Computed values

Formula & Theory & Nearest-neighbour Co–Co spacing (minimum) [angstrom] & Minimum Co-Si distance [angstrom] & Nearest-neighbour Si–Si spacing (minimum) [angstrom] \\
\hline
Σ3 (112)[1-10] symmetric tilt grain boundary in fluorite CoSi2 & DFT (r2SCAN) & 2.41 & 2.22 & 2.42 \\